Computed values

Formula & Symmetry & System & Theory & Remark & Result \\
\hline
In-doped, O-deficient anatase TiO$_2$ (2 In_Ti + 1 V_O in 8 f.u.) & - & most stable configuration found, fully relaxed cell & r2SCAN+rVV10 & this method missed its lab check; the anatase cell is probably only metastable; the anatase cell is partly reconstructed; these methods wrongly put other TiO2 phases below rutile & energy difference ΔE relative to the rutile structure -5.0 meV per formula unit \\
the reaction Al(acac)Cl2* → AlCl2* + acac* on Al/Sc-terminated Al3Sc(111) & - & acac: acetylacetonate & r2SCAN+rVV10//rev-vdW-DF2 & this method puts whole depositions too far uphill & energy of reaction with all species adsorbed separately 0.44 eV \\
vapor-phase conversion of BCl$_3$ and SiH$_2$I$_2$ into BCl$_2$I and SiH$_2$ClI by exchange of ligands & - & - & CCSD(T)//ωB97X-D3(BJ) & not checked against measurements & ΔH$_{rxn}$ at 298 K 12.1 kJ/mol \\
otherwise Cl-covered Si(001)-2×1 & - & reaction C2H2(g) → C2H2* (addition to dangling bonds; one C atom bonds to each site) at the two atoms of one dimer (bare Ge and bare Ge), 2.36 nm² cell & r2SCAN+rVV10 & - & C–Ge bond distance in the final state (FS) for the shorter of the two new bonds 1.97 Å; length of the longer of the two newly formed C–Ge bonds in the product 1.97 Å \\
non-crystalline MgSiO$_3$ & - & one H2 molecule, at rest in the deepest energy well of a single cell, centered 2.22 Å from the closest atom of the undisturbed matrix, with a closest contact of 2.21 Å between H and Mg & r2SCAN+rVV10 & a learned potential made the glass & overall charge on the molecule by Bader partitioning -0.01 e; separation of the bonded atoms in the molecule 0.752 Å; max. glass-atom displacement 0.08 Å; glass-network distortion energy ΔE$_{dist}$ 0.04 eV \\
single Nb atom adsorbed on Nb(110) & - & - & transition-state theory on r2SCAN+rVV10 & this method missed its lab check on barriers; functionals disagree on its spin & surface-diffusion hop rate per path, lowest-barrier direction, 25 °C 1.8e+07 s⁻¹; surface-diffusion hop rate per path, lowest-barrier direction, 100 °C 1.8e+08 s⁻¹; surface-diffusion hop rate per path, lowest-barrier direction, 250 °C 2.5e+09 s⁻¹; surface-diffusion hop rate per path, lowest-barrier direction, 400 °C 1.1e+10 s⁻¹ \\
Cl on O's site in amorphous Ga2O3 & - & at an O site originally bonded to Ga at 1.81 Å, Ga at 1.89 Å, Ga at 1.90 Å & DFT-HSE06 & a learned potential made the glass; not checked against measurements; one site in one model & energy of reaction of ½Cl$_2$ with the oxygen vacancy of charge 0 to give a filled site of charge +1 (Fermi level at the bottom of the conduction band, negative if energetically favourable) -0.13 eV; energy of reaction of ½Cl$_2$ with the oxygen vacancy of charge +2 to give a filled site of charge +1 (Fermi level at the bottom of the conduction band, negative if energetically favourable) -3.19 eV \\
Si3N4 on the polar faces of Al0.25Ga0.75N & - & N atom (bonded to 1 H at 1.02 Å, 2 Si at 1.82 Å and 1 Ga at 2.01 Å; bonded to the added H; 1.2 Å into the amorphous Si3N4 from the interface at the metal face (0001) of Al0.25Ga0.75N) at interstitial H (charge +1; 1.5 Å into the amorphous Si3N4 from the interface at the metal face (0001) of Al0.25Ga0.75N) in a stack & HSE06 ΔSCF & atoms' shifts narrowly missed their lab check; one small model of the interface; includes this model's interface dipole & N 1s binding energy minus its average over interior sites of the Al$_{0.25}$Ga$_{0.75}$N without the defect 2.25 eV \\
wurtzite Al$_{0.67}$Sc$_{0.33}$N:Mg (6.25% of cation sites) with compensating N vacancies (2.08% of N sites) & - & zero external stress, random alloy modelled by one Al$_{29}$Sc$_{16}$Mg$_3$N$_{47}$ SQS & r2SCAN+rVV10 & - & mean Z*$_⊥$(N), perpendicular to c -2.74 e; average Born effective charge of N along the c axis -2.93 e \\
Si-doped ZnO (P63mc, 2.78% of Zn sites substituted, 1.2×10²¹ cm⁻³) & - & without spin-orbit coupling, periodic arrangement of neutral dopant atoms, undoped bulk r2SCAN cell dimensions & LAK on r2SCAN geometries & the same calculation in HSE06 missed its lab check & band-filling shift of the absorption edge for as many electrons in the rigid bands of the dopant-free host 1.856 eV; m*$_e$,opt of the undoped host in the RBA at matched carrier density 0.561 mₑ; bare plasma frequency ω$_p$ of the pristine host under rigid-band n-type doping to the same carrier density 2.40 eV \\
tetragonal lead titanate & - & tin substitutional on lead & r2SCAN with HSE06 band edges & the host's gap is unsure & trap level E$_t$ − E$_v$ (2+/0) 1.04 eV; trap depth E$_c$ − E$_t$ (2+/0) 2.02 eV \\
amorphous In-Ga-Zn oxide (In:Ga:Zn = 1:1:4) & - & O atom (bonded to 1 Ga and 2 Zn; to 1 In, 1 Ga and 2 Zn without the defect; 2.67 Å from the defect) at an O vacancy (charge +2; the missing O was bonded to 1 In, 1 Ga and 1 Zn; nearest metals In at 2.2 Å, Zn at 2.3 Å, Ga at 2.8 Å, Zn at 3.1 Å and Zn at 3.4 Å) & HSE06 on r2SCAN geometries & such values missed their lab check; a learned potential made the glass & ¹⁷O quadrupolar coupling constant C_Q 4.64 MHz \\
smooth, adsorbate-free (100)-oriented BCC W surface & - & simulation cell covering 161 Å² of surface & PBEsol + Boltzmann transport & the same calculation in r2SCAN missed its lab check; the bare face reconstructs in this cell & 1 - p (0 for a specular surface) 0.479; surface-scattering contribution to the resistivity–thickness product per surface, thick-film limit 8.29 μΩ cm nm; pre-relaxation diffuseness 1 - p of electron scattering (0 if perfectly specular) 0.584; Δρ·d per surface, thick-film limit, p = 0 17.31 μΩ cm nm \\
reactant complex of the gas-phase protolysis Co(acac)2 + HCOOH → Co(HCOO)(acac) + Hacac & - & quartet; Hacac: acetylacetone (enol), acac: acetylacetonate & ωB97M-V//ωB97X-D3(BJ) & not checked against measurements & enthalpy relative to the separated reactants at 298 K -51.9 kJ/mol \\
e + CrO$_2$F$_2$ → F + CrO$_2$F+ + 2e (dissociative ionization, gas phase) & - & - & ωB97M-V//ωB97X-D3(BJ) & not checked against measurements & thermochemical threshold at 0 K 15.26 eV \\
amorphous Al2O3 with 7.2 F per nm² & - & F atom (bonded to H, and to Al of the surface; donating an H bond to F) of intact adsorbed HF, coverage 0.90 per nm² & r2SCAN ΔSCF on r2SCAN+rVV10 geometries & not checked against measurements; one small patch, and a learned potential made the glass; the surface is metastable, as it has a lower form; at best metastable, as a reacted form is lower; a bond of the surface opens & F 1s core-level shift (CLS) from the line of F bound to H in gas-phase HF -0.09 eV; F 1s initial-state shift vs. H-bound F in HF(g) 1.99 eV; final-state term of ΔBE(F 1s) vs. gas-phase HF (reference F bonded to H) -2.08 eV \\
ordered Hf$_{0.5}$Zr$_{0.5}$O$_2$ & Pc & copper substitutional on hafnium, polar orthorhombic phase, Hf and Zr in alternate (001) planes, charge -3, atom: O with 1 Hf at 1.98 Å, 1 Zr at 2.05 Å and 1 Cu at 2.11 Å, 2.1 Å from the defect & r2SCAN ΔSCF & such values missed their lab check & O 1s binding energy shift with respect to the corresponding site in the pristine bulk -0.76 eV; O 1s core-level shift with respect to the site-averaged pristine bulk value -0.98 eV; initial-state O 1s binding-energy shift with respect to the corresponding site in the pristine crystal -0.60 eV; final-state term of the O 1s CLS (referenced to the equivalent site in the defect-free bulk) -0.16 eV \\
(100) LiF surface & - & ligand transfer F* + Al(CH3)3 → CH3* + AlF(CH3)2, which hands CH3 to a top Li atom (originally bonded to 5 F), surface unit cell of 1.18 nm² & r2SCAN+rVV10 & not checked against measurements; the ligand ends on another atom & energy change of reaction, separated reactants to products after desorption 1.48 eV \\
monoclinic zirconia & - & interstitial titanium & DD-RSH-CAM & - & nearest-neighbor Ti-O distance (charge state +4) 1.80 Å; nearest-neighbor Ti-O distance (charge state +3) 1.91 Å; nearest-neighbor Ti-O distance (charge state +2) 1.92 Å; nearest-neighbor Ti-O distance (charge state +1) 2.01 Å; nearest-neighbor Ti-O distance (charge state 0) 2.01 Å; nearest-neighbor Ti-O distance (charge state -1) 2.02 Å \\
bixbyite indium oxide & Ia$\bar{3}$ & interstitial oxygen next to interstitial oxygen, charge +1, spin 1/2, about C1 symmetry, nucleus: In with 6 O at 2.13 to 2.24 Å, 4.89 Å from the atom with the most spin & DFT-HSE06 & the isotropic part lacks core polarization & ¹¹⁵In hyperfine A-tensor eigenvalue with the smallest absolute value -2.84 MHz; intermediate-magnitude principal value of the ¹¹⁵In hyperfine tensor -4.29 MHz; ¹¹⁵In hyperfine A-tensor eigenvalue with the largest absolute value -4.42 MHz \\
magnesium oxide & Fm$\bar{3}$m & shear plane (111), shear direction [1$\bar{1}$0], remaining stresses zero & DFT-r2SCAN & not checked against measurements; approximate; only a few wavevectors were tested & σ$_{true}$ at first loss of stability (by phonon softening) 16.1 GPa; engineering shear strain at the onset of instability 16.0 % \\
bcc Mo Σ5 (310)[001] symmetrical tilt grain boundary with Ta impurity & - & most stable solute configuration, Γ = 1/0.78 atoms/nm² & DFT-r2SCAN & - & shortest Ta-Mo distance from the solute 2.67 Å; net Bader charge of the Ta solute 0.62 e; Voronoi cell volume of the Ta solute 17.8 Å^3 \\
hafnium-doped wurtzite AlN (18.8% of the cation sites) with 6.25% compensating cation vacancies & - & zero external stress, random alloy modelled by one Al$_{36}$Hf$_9$N$_{48}$ SQS & r2SCAN+rVV10 & the same calculation in HSE06 missed its lab check & theoretical VBM–CBM gap (counting any defect levels) 2.91 eV \\
formation of the ReO⁺/F⁻ ion pair in electron collisions with free ReOF molecules & - & - & PBE0-D3(BJ)//ωB97X-D3(BJ) & not checked against measurements; a ground state's spin is unsure & thermochemical threshold at 0 K 10.97 eV \\
non-crystalline Ga-Zn oxide of metal composition Ga:Zn = 5:1 & - & O atom (bonded to 3 Ga; 3.80 Å from the defect) at interstitial H (charge -1; as H on metal; nearest metals Ga at 1.7 Å, Ga at 2.0 Å, Ga at 2.2 Å, Ga at 2.7 Å and Ga at 2.9 Å) & DFT-r2SCAN & not checked against measurements; a learned potential made the glass; usually not the lowest form at this charge; without the cell's charged background, about 0.2 eV higher per unit of positive charge; with the core hole its sign may differ & initial-state O 1s core-level shift (CLS) from the mean O binding energy in the defect-free film -0.30 eV; O 1s BE shift (initial state only, same atom, defective minus pristine) -0.29 eV \\
aqueous cleavage of the Si-O bond of Si(C3H7)(OH)2-OSiH3 (a cluster model of a low-k film or a silane's monolayer) by HF with H3O⁺ & - & associative mechanism, 3 additional explicit waters, preformed etchant complex at 1 mol/L & LC-ωPBE-D3(BJ)/SMD//B3LYP-D4 & this method missed its lab check & ΔG of the reactant complex vs. separated reactants (25 °C) 20.4 kJ/mol; free energy of TS1 with respect to the isolated reactants at 25 °C (Si–F formation with 3 H transfers) 72.3 kJ/mol; ΔG of the first intermediate (adduct) vs. separated reactants at 25 °C 34.4 kJ/mol; Gibbs free energy of TS2 (2 H transfers) relative to the separated reactants at 25 °C 55.1 kJ/mol; free energy of intermediate 2 (an adduct) with respect to the isolated reactants at 25 °C 55.3 kJ/mol; free energy of the product complex with respect to the isolated reactants at 25 °C 9.1 kJ/mol \\
Mg+Ti co-substituted GaN in the zinc blende structure (cation site fractions: Mg 12.5%, Ti 12.5%) & - & zero external stress, random alloy modelled by one Ga$_{36}$Mg$_6$Ti$_6$N$_{48}$ SQS & r2SCAN+rVV10 & - & effective coordination number (ECN) of N 3.9; mean bond length at N sites 1.954 Å \\
the reaction (CH3)2NNH2* → N(CH3)2* + NH2* on Ir(111) & - & - & harmonic transition-state theory on rev-vdW-DF2 & this method missed its lab check on barriers & log10 k$_f$(200 °C) in s⁻¹ 11.5; log10 k$_f$(300 °C) in s⁻¹ 11.8; log10 k$_f$(400 °C) in s⁻¹ 12.0; lg(k$_{rev}$/s⁻¹) at 300 °C, site-normalised, unit coverages 3.3; log₁₀ of the surface reaction probability per collision from the gas phase at 300 °C 0.0 \\
a-InGaZnO$_4$ obtained at a quenching rate of 3 K ps⁻¹ & - & Zn atom (bonded to 5 O; 3.11 Å from the defect) at interstitial H (charge -1; as H on metal; nearest metals In at 1.9 Å, In at 2.0 Å, Ga at 2.7 Å, Ga at 2.8 Å and Zn at 3.0 Å) & HSE06 on r2SCAN geometries & such values missed their lab check; a learned potential made the glass; usually not the lowest form at this charge; the sign means little, as η is near 1 & nuclear quadrupole coupling constant C_Q of ⁶⁷Zn 19.4 MHz \\
clean strained Si(001)-(2×1), ε$_∥$ = +3.0% & - & reaction N (adatom) + Si (top layer) → N (top layer) + Si (adatom) (an adatom's exchange into the top layer), surface cell area 2.51 nm² & HSE06-D3(BJ)//r2SCAN+rVV10 & not checked against measurements; a bare dimer is flat rather than buckled in some state; its electronic state is in doubt; on this stretched face a flat dimer may be lower & activation energy 1.27 eV; reverse barrier height with respect to an intermediate 0.96 eV \\
Ag3O & P-31m & - & r2SCAN + Boltzmann transport with electron-phonon scattering & this method missed its lab check on Hall coefficients for a constant mean free path; it has a gap, or nearly one, in some functional, so may be no metal & ordinary low-field Hall coefficient R$_H$ for B ∥ a at 295 K (negative for electrons) -43.4 ×10⁻¹⁰ m³/C; R$_H$ (ordinary, B → 0, B ∥ c, T = 295 K, negative if electron-like) -1.99 ×10⁻¹⁰ m³/C; low-field ordinary Hall constant at 295 K, averaged over field directions (positive if hole-like) -29.6 ×10⁻¹⁰ m³/C; lattice-scattering-limited Hall mobility at 295 K based on averages over directions 52 cm²/(V s) \\
cross-layer C_SV_S complex in suspended monolayer 2H-WS$_2$ & - & - & rev-vdW-DF2 & not checked against measurements & E$_{bind}$ (neutral pair from neutral constituents, positive means attraction) 1.08 eV \\